{"formula": "breaking of the In-O bond by HCl(aq) in indium silicate modeled as the cluster In(OH)2(H2O)-OSi(OH)3", "case": "3 further explicit waters, etchant at 1 mol/L, its parts already together, a path on which the metal first binds the new group", "xc": "ωB97M-V/C-PCM//B3LYP-D4", "remark": "this method missed its lab check; the metal has fewer neighbors than in many solids, so may react far more easily than its film; the metal may hold too few waters; ωB97M-V's barriers on metals are below measured ones; forms with a further bridge, which can be much lower, were left out", "Gibbs energy barrier at 25 °C (largest rise from the reactants or any minimum reached first) [kJ/mol]": 29.1, "log10 of the Eyring rate per bond in s⁻¹ (25 °C, 1 mol/L of preassociated etchant)": 7.7}
{"formula": "Si–H bond scission by NH2O⁻(aq) in the SiGe model cluster Si(GeH3)3–H", "case": "3 further explicit waters, etchant at 1 mol/L, associative path", "xc": "PBE0-D3(BJ)/SMD//B3LYP-D4", "remark": "this method missed its lab check", "Gibbs energy barrier at 25 °C (largest rise from the reactants or any minimum reached first) [kJ/mol]": 74.5, "log10 of the Eyring rate per bond in s⁻¹ (25 °C, 1 mol/L of etchant)": -0.3}
{"formula": "the aqueous oxidation of the Si-Si bond of SiHF-Si on an edge of a ten-atom cage cut from silicon and capped with H, as on a (100) face (a cluster model of silicon) by H2O2 with NH3", "case": "3 further explicit waters, etchant at 1 mol/L, its parts already together, multistep oxidation", "xc": "r2SCAN-D4/SMD//B3LYP-D4", "remark": "this method missed its lab check", "Gibbs energy barrier at 25 °C (largest rise from the reactants or any minimum reached first) [kJ/mol]": 25.6, "log10 of the Eyring rate per bond in s⁻¹ (25 °C, 1 mol/L of preassociated etchant)": 8.3}
{"formula": "Si–N bond cleavage in SiF3-N(CH3)SiH3 (a cluster model of SiCN) by F⁻ in aqueous solution", "case": "3 further explicit waters, etchant at 1 mol/L, associative path", "xc": "DLPNO-CCSD(T)/CBS//B3LYP-D4 plus ωB97M-V/SMD solvation", "remark": "this method missed its lab check; ωB97M-V's Si-N barriers are far below those from measured etch rates", "Gibbs energy barrier at 25 °C (largest rise from the reactants or any minimum reached first) [kJ/mol]": 44.8, "log10 of the Eyring rate per bond in s⁻¹ (25 °C, 1 mol/L of etchant)": 5.0}
{"formula": "Si–O bond cleavage in Si(GeH3)3-OH (a cluster model of SiGe) by HF together with H3O⁺ in aqueous solution", "case": "3 further explicit waters, etchant at 1 mol/L, its parts already together, associative path", "xc": "LC-ωPBE-D3(BJ)/SMD//B3LYP-D4", "remark": "this method missed its lab check; rough, as its top isn't a saddle", "Gibbs energy barrier at 25 °C (largest rise from the reactants or any minimum reached first) [kJ/mol]": 45.1, "log10 of the Eyring rate per bond in s⁻¹ (25 °C, 1 mol/L of preassociated etchant)": 4.9}
{"formula": "Si-O hydrolysis step in acidic wet etching of SiO2 (modeled by the Si(OH)F2-OSiH3 cluster) with aqueous H3O⁺", "case": "no further explicit waters, etchant at 1 mol/L, associative path", "xc": "ωB97M-V/C-PCM//B3LYP-D4", "remark": "this method missed its lab check; with so few waters the barrier may be far off", "Gibbs energy barrier at 25 °C (largest rise from the reactants or any minimum reached first) [kJ/mol]": 81.3, "log10 of the Eyring rate per bond in s⁻¹ (25 °C, 1 mol/L of etchant)": -1.4}
{"formula": "the aqueous cleavage of the In-P bond of In(OH)2(H2O)-PH2 (a cluster model of InP) by OH⁻", "case": "4 further explicit waters, etchant at 1 mol/L, hydrolysis", "xc": "PBE0-D3(BJ)/SMD//B3LYP-D4", "remark": "this method missed its lab check; the metal has fewer neighbors than in many solids, so may react far more easily than its film; the metal may hold too few waters; ωB97M-V's barriers on metals are below measured ones", "Gibbs energy barrier at 25 °C (largest rise from the reactants or any minimum reached first) [kJ/mol]": 108.1, "log10 of the Eyring rate per bond in s⁻¹ (25 °C, 1 mol/L of etchant)": -6.1}
{"formula": "the aqueous cleavage of the Si-O bond of Si(CH3)2-O in the ring Si(CH3)2O(SiH2O)3 (a cluster model of a low-k organosilicate) by water", "case": "3 further explicit waters, in pure water, an alternative to the lowest path found, associative path", "xc": "ωB97M-V/C-PCM//B3LYP-D4", "remark": "this method missed its lab check", "Gibbs energy barrier at 25 °C (largest rise from the reactants or any minimum reached first) [kJ/mol]": 149.8}
{"formula": "H3O⁺-assisted cleavage of the Si–N bond of Si(NHSiH3)F2-NHSiH3 (a Si3N4 model cluster) by H3PO4 in water", "case": "3 further explicit waters, etchant at 1 mol/L, its parts already together, associative path", "xc": "PBE0-D3(BJ)/SMD//B3LYP-D4", "remark": "this method missed its lab check; ωB97M-V's Si-N barriers are far below those from measured etch rates", "Gibbs energy barrier at 25 °C (largest rise from the reactants or any minimum reached first) [kJ/mol]": 50.3, "log10 of the Eyring rate per bond in s⁻¹ (25 °C, 1 mol/L of preassociated etchant)": 4.0}
{"formula": "the aqueous cleavage of the Ge-Ge bond of Ge(OH)2F-GeH3 (a cluster model of germanium) by OH⁻", "case": "3 further explicit waters, etchant at 1 mol/L, associative path", "xc": "r2SCAN-D4/SMD//B3LYP-D4", "remark": "this method missed its lab check; ωB97M-V's barriers for Ge and SiGe are far above those from measured etch rates", "Gibbs energy barrier at 25 °C (largest rise from the reactants or any minimum reached first) [kJ/mol]": 87.9, "log10 of the Eyring rate per bond in s⁻¹ (25 °C, 1 mol/L of etchant)": -2.6}
{"formula": "F⁻ cleavage of the Si-O bond in Si(CH2OH)(OH)2-OSiH3, a cluster model of a low-k film or silane monolayer, in aqueous solution", "case": "3 further explicit waters, etchant at 1 mol/L, associative path", "xc": "PBE0-D3(BJ)/SMD//B3LYP-D4", "remark": "this method missed its lab check", "Gibbs energy barrier at 25 °C (largest rise from the reactants or any minimum reached first) [kJ/mol]": 52.0, "log10 of the Eyring rate per bond in s⁻¹ (25 °C, 1 mol/L of etchant)": 3.7}
{"formula": "hydrolysis of the Ga–O bond in the Ga2O3 cluster model GaCl2(H2O)-OGa(OH)2(H2O) by H2O in aqueous solution", "case": "3 further explicit waters, in pure water, hydrolysis", "xc": "r2SCAN-D4/SMD//B3LYP-D4", "remark": "this method missed its lab check; the metal has fewer neighbors than in many solids, so may react far more easily than its film; the metal may hold too few waters; ωB97M-V's barriers on metals are below measured ones; forms with a further bridge, which can be much lower, were left out", "Gibbs energy barrier at 25 °C (largest rise from the reactants or any minimum reached first) [kJ/mol]": 30.3, "log10 of the Eyring rate per bond in s⁻¹ (25 °C, in pure water)": 7.5}
{"formula": "the aqueous cleavage of the Hf-O bond of Hf(OH)F2-OHf(OH)3 (a cluster model of HfO2) by H2O2 (keeping its O-O bond)", "case": "3 further explicit waters, etchant at 1 mol/L, an alternative to the lowest path found, a path on which the metal first binds the new group", "xc": "ωB97M-V/C-PCM//B3LYP-D4", "remark": "this method missed its lab check; the metal has fewer neighbors than in many solids, so may react far more easily than its film; the metal may hold too few waters; ωB97M-V's barriers on metals are below measured ones; forms with a further bridge, which can be much lower, were left out", "Gibbs energy barrier at 25 °C (largest rise from the reactants or any minimum reached first) [kJ/mol]": 91.3}
{"formula": "the aqueous cleavage of the Si-Si bond of SiH3-SiH3 (a cluster model of silicon) by HF2⁻", "case": "2 further explicit waters, etchant at 1 mol/L, associative path", "xc": "ωB97M-V/C-PCM//B3LYP-D4", "remark": "this method missed its lab check", "Gibbs energy barrier at 25 °C (largest rise from the reactants or any minimum reached first) [kJ/mol]": 94.3, "log10 of the Eyring rate per bond in s⁻¹ (25 °C, 1 mol/L of etchant)": -3.7}
{"formula": "aqueous cleavage of the Si-C bond of Si(OH)2F-CH2SiH3 (a cluster model of SiC or SiCO) by water (helped by ethylenediamine)", "case": "3 further explicit waters, etchant at 1 mol/L, associative path", "xc": "ωB97M-V/C-PCM//B3LYP-D4", "remark": "this method missed its lab check", "Gibbs energy barrier at 25 °C (largest rise from the reactants or any minimum reached first) [kJ/mol]": 124.8, "log10 of the Eyring rate per bond in s⁻¹ (25 °C, 1 mol/L of etchant)": -9.1}
{"formula": "Si–C acid hydrolysis by H3O⁺(aq) in SiC or SiCO modeled as a Si(OH)3-CH2Si(OH)3 cluster", "case": "3 further explicit waters, etchant at 1 mol/L, dissociative path", "xc": "ωB97M-V/C-PCM//B3LYP-D4", "remark": "this method missed its lab check; probably too high, as the hydronium must stay beside the bond", "Gibbs energy barrier at 25 °C (largest rise from the reactants or any minimum reached first) [kJ/mol]": 166.7, "log10 of the Eyring rate per bond in s⁻¹ (25 °C, 1 mol/L of etchant)": -16.4}
{"formula": "the aqueous cleavage of the Si-O bond of Si(OH)3-OH by acid hydrolysis with H3O⁺", "case": "6 further explicit waters, etchant at 1 mol/L, associative path", "xc": "LC-ωPBE-D3(BJ)/SMD//B3LYP-D4", "remark": "this method missed its lab check; probably too high, as the hydronium must stay beside the bond", "Gibbs energy barrier at 25 °C (largest rise from the reactants or any minimum reached first) [kJ/mol]": 67.3, "log10 of the Eyring rate per bond in s⁻¹ (25 °C, 1 mol/L of etchant)": 1.0}
{"formula": "Ge(GeH3)3-GeH3 + H2O + H3O⁺ in water, Ge-Ge bond cleavage by acid hydrolysis (cluster model of germanium)", "case": "3 further explicit waters, etchant at 1 mol/L, an alternative to the lowest path found, dissociative path", "xc": "ωB97M-V/C-PCM//B3LYP-D4", "remark": "this method missed its lab check; rough, as a constrained structure stands in for a saddle; ωB97M-V's barriers for Ge and SiGe are far above those from measured etch rates", "Gibbs energy barrier at 25 °C (largest rise from the reactants or any minimum reached first) [kJ/mol]": 217.6}
{"formula": "aqueous cleavage of the Si-Sb bond of SiH2(OH)-SbH2 (a cluster model of antimony-doped silicon) by acid hydrolysis with H3O⁺", "case": "3 further explicit waters, etchant at 1 mol/L, associative path", "xc": "LC-ωPBE-D3(BJ)/SMD//B3LYP-D4", "remark": "this method missed its lab check; probably too high, as the hydronium must stay beside the bond", "Gibbs energy barrier at 25 °C (largest rise from the reactants or any minimum reached first) [kJ/mol]": 99.3, "log10 of the Eyring rate per bond in s⁻¹ (25 °C, 1 mol/L of etchant)": -4.6}
{"formula": "rupture of the silicon–oxygen bond of the low-k organosilicate model compound Si(CH3)(OH)2-OSiH3 by the HF2⁻ anion in an aqueous medium", "case": "1 further explicit water, etchant at 1 mol/L, associative path", "xc": "ωB97M-V/C-PCM//B3LYP-D4", "remark": "this method missed its lab check; with so few waters the barrier may be far off", "Gibbs energy barrier at 25 °C (largest rise from the reactants or any minimum reached first) [kJ/mol]": 55.4, "log10 of the Eyring rate per bond in s⁻¹ (25 °C, 1 mol/L of etchant)": 3.1}
{"formula": "O-attack of NH2OH on the Si–N bond of SiF3–N(SiH3)2 (Si3N4 cluster model) in aqueous solution, cleaving that bond", "case": "3 further explicit waters, etchant at 1 mol/L, associative path", "xc": "r2SCAN-D4/SMD//B3LYP-D4", "remark": "this method missed its lab check; ωB97M-V's Si-N barriers are far below those from measured etch rates", "Gibbs energy barrier at 25 °C (largest rise from the reactants or any minimum reached first, even off the path) [kJ/mol]": 61.2, "log10 of the Eyring rate per bond in s⁻¹ (25 °C, 1 mol/L of etchant)": 2.1}
{"formula": "OH⁻ attack on a MoO2(OH)-OMoO2OH cluster representing MoO3 with Mo–O bond rupture in aqueous medium", "case": "3 further explicit waters, etchant at 1 mol/L, hydrolysis", "xc": "r2SCAN-D4/SMD//B3LYP-D4", "remark": "this method missed its lab check; the metal has fewer neighbors than in many solids, so may react far more easily than its film; the metal may hold too few waters; ωB97M-V's barriers on metals are below measured ones; forms with a further bridge, which can be much lower, were left out", "Gibbs energy barrier at 25 °C (largest rise from the reactants or any minimum reached first) [kJ/mol]": 22.8, "log10 of the Eyring rate per bond in s⁻¹ (25 °C, 1 mol/L of etchant)": 8.8}
{"formula": "aqueous cleavage of the Si-Sb bond of SiF3-SbH2 (a cluster model of antimony-doped silicon) by water", "case": "3 further explicit waters, in pure water, associative path", "xc": "PBE0-D3(BJ)/SMD//B3LYP-D4", "remark": "this method missed its lab check", "Gibbs energy barrier at 25 °C (largest rise from the reactants or any minimum reached first) [kJ/mol]": 62.2, "log10 of the Eyring rate per bond in s⁻¹ (25 °C, in pure water)": 1.9}
{"formula": "Si-Si oxidation by H2SO5(aq) at SiH(OH)-Si (edge of H-passivated Si10 cage, Si(100) cluster model)", "case": "3 further explicit waters, etchant at 1 mol/L, its parts already together, a second alternative to the lowest path found, multistep oxidation", "xc": "ωB97M-V/SMD//B3LYP-D4", "remark": "this method missed its lab check", "Gibbs energy barrier at 25 °C (largest rise from the reactants or any minimum reached first) [kJ/mol]": 109.6}
{"formula": "aqueous Si-Ge scission with HF as the etching species (Si(GeH3)(OH)2-GeH3 cluster for SiGe)", "case": "6 further explicit waters, etchant at 1 mol/L, associative path", "xc": "ωB97M-V/C-PCM//B3LYP-D4", "remark": "this method missed its lab check; ωB97M-V's barriers for Ge and SiGe are far above those from measured etch rates", "Gibbs energy barrier at 25 °C (largest rise from the reactants or any minimum reached first) [kJ/mol]": 63.3, "log10 of the Eyring rate per bond in s⁻¹ (25 °C, 1 mol/L of etchant)": 1.7}
{"formula": "breaking of the Ti-O bond by H3PO4(aq) in titanium silicate modeled as the cluster TiF3-OSi(OH)3", "case": "3 further explicit waters, etchant at 1 mol/L, a path on which the metal first binds the new group", "xc": "ωB97M-V/SMD//B3LYP-D4", "remark": "this method missed its lab check; the metal has fewer neighbors than in many solids, so may react far more easily than its film; the metal may hold too few waters; ωB97M-V's barriers on metals are below measured ones; forms with a further bridge, which can be much lower, were left out", "Gibbs energy barrier at 25 °C (largest rise from the reactants or any minimum reached first) [kJ/mol]": 53.7, "log10 of the Eyring rate per bond in s⁻¹ (25 °C, 1 mol/L of etchant)": 3.4}
{"formula": "bond-breaking attack of HF with H3O⁺ on the Si–Si bond of the Si model cluster SiHF2-SiH3 in water", "case": "3 further explicit waters, etchant at 1 mol/L, its parts already together, associative path", "xc": "r2SCAN-D4/SMD//B3LYP-D4", "remark": "this method missed its lab check", "Gibbs energy barrier at 25 °C (largest rise from the reactants or any minimum reached first) [kJ/mol]": 107.9, "log10 of the Eyring rate per bond in s⁻¹ (25 °C, 1 mol/L of preassociated etchant)": -6.1}
{"formula": "the aqueous cleavage of the Si-Si bond of Si(SiH3)F2-SiH3 (a cluster model of silicon) by water", "case": "6 further explicit waters, in pure water, associative path", "xc": "r2SCAN-D4/SMD//B3LYP-D4", "remark": "this method missed its lab check", "Gibbs energy barrier at 25 °C (largest rise from the reactants or any minimum reached first) [kJ/mol]": 59.8, "log10 of the Eyring rate per bond in s⁻¹ (25 °C, in pure water)": 2.3}
{"formula": "Si(NHSiH3)2(NH2)-NHSiH3 + HO2⁻ (O-O intact) in aqueous solution, Si-N bond cleavage (silicon nitride cluster model)", "case": "3 further explicit waters, etchant at 1 mol/L, associative path", "xc": "LC-ωPBE-D3(BJ)/SMD//B3LYP-D4", "remark": "this method missed its lab check; ωB97M-V's Si-N barriers are far below those from measured etch rates", "Gibbs energy barrier at 25 °C (largest rise from the reactants or any minimum reached first) [kJ/mol]": 57.7, "log10 of the Eyring rate per bond in s⁻¹ (25 °C, 1 mol/L of etchant)": 2.7}
{"formula": "the aqueous cleavage of the Si-H bond of Si(OSiH3)2(SiH3)-H (a cluster model of silicon's native oxide) by HF2⁻", "case": "3 further explicit waters, etchant at 1 mol/L, associative path", "xc": "PBE0-D3(BJ)/SMD//B3LYP-D4", "remark": "this method missed its lab check", "Gibbs energy barrier at 25 °C (largest rise from the reactants or any minimum reached first) [kJ/mol]": 60.8, "log10 of the Eyring rate per bond in s⁻¹ (25 °C, 1 mol/L of etchant)": 2.1}
{"formula": "the aqueous oxidation of the Si-H bond of Si(SiH3)3-H (a cluster model of silicon) by H2O2", "case": "3 further explicit waters, etchant at 1 mol/L, an alternative to the lowest path found, multistep oxidation", "xc": "LC-ωPBE-D3(BJ)/SMD//B3LYP-D4", "remark": "this method missed its lab check", "Gibbs energy barrier at 25 °C (largest rise from the reactants or any minimum reached first) [kJ/mol]": 173.3}
{"formula": "H3PO4-assisted Si-O hydrolysis step in aqueous etching of SiO2 (modeled by the Si(OH)3-OSi(OSiH3)3 cluster)", "case": "3 further explicit waters, etchant at 1 mol/L, an alternative to the lowest path found, associative path", "xc": "ωB97M-V/SMD//B3LYP-D4", "remark": "this method missed its lab check", "Gibbs energy barrier at 25 °C (largest rise from the reactants or any minimum reached first) [kJ/mol]": 70.2}